Simulation summary

| compound | space group | method | result |
|---|---|---|---|
| MnFeCoAl | F4̄3m, No. 216 | r2SCAN | bare conduction-electron plasma energy Ep 3.30 eV; ħω of the lowest plasmon 16.60 eV; total solar absorptance of an opaque surface 46 %; T_vis of a 10 nm film 17 %; average interband ε₂ between 800 and 2500 nm 20 |
| BaMgRuIn₂ | P4/mmm, No. 123 | r2SCAN | abs. cross section per particle volume (small sphere in water, 400–700 nm) 13 μm²/μm³; abs. cross section per particle volume (small sphere in water, 700–1350 nm) 3.6 μm²/μm³ |
| Sr4In3Si | Pmm2 | r2SCAN | second-order elastic constant C11 60.4 GPa; second-order elastic constant C12 26.0 GPa; second-order elastic constant C13 19.6 GPa; second-order elastic constant C22 48.0 GPa; second-order elastic constant C23 16.6 GPa; second-order elastic constant C33 64.1 GPa |
| CeGdS₃ | Pnma, No. 62 | r2SCAN | effective mass of holes in the b direction 12 m₀; a-axis hole effective mass 29 m₀; mh* (∥ c) 41 m₀ |